Calculated properties

When the Cl-decorated •Si≡Si_3 center in the near-interface region of an Al2O3/Si(001) stack (0.9 Å into the Si from interface 1, the upper (001) face of Si against Al2O3) is calculated with HISS (remark: one site in one model; one charge is only metastable; a lower structure may be missing; the passivant also bonds to other atoms; the passivant doesn't stay bonded at the defect; the defect moves or rebonds away from this site; the same calculation in HSE06 missed its lab check), the energy of the 0/-2 charge transition level above the valence-band maximum of silicon is 1.72 eV.
We ran HSE06 on a Si dangling bond (backed by two Si and one O) near the interface of HfO2/nitrided SiO2 on Si(001) (0.4 Å into the Si from interface 1, the upper (001) face of Si against SiO2) (remark: one site in one model; this method failed its lab check) and found that its energy of the 0/-1 charge transition level above the valence-band maximum of silicon is 1.11 eV, its (0/-1) charge transition level below the CBM of Si is 0.02 eV, its 0/-1 CTL referenced to the VBM of amorphous SiO2 is 4.88 eV, its (0/-1) charge transition level below the CBM of amorphous SiO2 is 2.60 eV, its 0/-1 CTL referenced to the VBM of amorphous HfO2 is 4.18 eV and its (0/-1) charge transition level below the CBM of amorphous HfO2 is 1.38 eV.
When an O vacancy near the interface of Hf0.5Zr0.5O2/SiO2 on Si(001) (2.2 Å into the amorphous SiO2 from interface 1, the upper (001) face of Si against SiO2, at a site bonded to 2 Si) is calculated with HISS (remark: one site in one model; one charge is only metastable; not converged with the cell's size; the same calculation in HSE06 missed its lab check), the energy of the +2/+1 charge transition level above the valence-band maximum of silicon is -0.75 eV and the energy of the +1/0 charge transition level above the valence-band maximum of silicon is -0.79 eV.
We ran TASK on near-interface O vacancy in Si2N2O/Si(001) (2.8 Å into the amorphous Si2N2O from interface 2, at a site bonded to 2 Si) (remark: one site in one model; a metastable level in HSE06; the same calculation in HSE06 missed its lab check) and found that its energy of the +2/+1 charge transition level above the valence-band maximum of silicon is 0.54 eV.
We ran HISS on interstitial H near the SiO2/Si(110) interface (5.2 Å into the amorphous SiO2 from interface 2, bonded to 1 O at charge +1, bonded to 1 Si at charge -1) (remark: one site in one model; one charge is only metastable; its depth differs with its charge; the same calculation in HSE06 missed its lab check) and found that its energy of the +1/-1 charge transition level above the valence-band maximum of silicon is 1.54 eV.
We ran r2SCAN on an N vacancy with added 2 H near the interface of Si3N4 on Si(001) (0.1 Å into the Si from interface 1) (remark: one site in one model; the same calculation in HSE06 missed its lab check) and found that its energy of the +1/0 charge transition level above the valence-band maximum of silicon is 0.22 eV.
We ran HISS on a vacant Si site near the boundary between Si4O5N2 and a Si(001) substrate (5.0 Å into the Si from interface 2, at a site bonded to 4 Si) (remark: one site in one model; a nearby site is lower; a lower state of another sort isn't counted; the same calculation in HSE06 missed its lab check) and found that its energy of the +2/0 charge transition level above the valence-band maximum of silicon is 0.03 eV.
When near-interface O vacancy in HfO2/Si(001) (5.2 Å into the amorphous HfO2 from interface 2, the lower (001) face of Si against HfO2, at a site bonded to 3 Hf) is calculated with r2SCAN (remark: one site in one model; one charge is only metastable; the glass itself may hold the carrier; the defect moves or rebonds away from this site; a nearby site is lower; a lower structure may be missing; the same calculation in HSE06 missed its lab check), the energy of the +2/+1 charge transition level above the valence-band maximum of silicon is 1.46 eV and the energy of the +2/0 charge transition level above the valence-band maximum of silicon is 1.20 eV.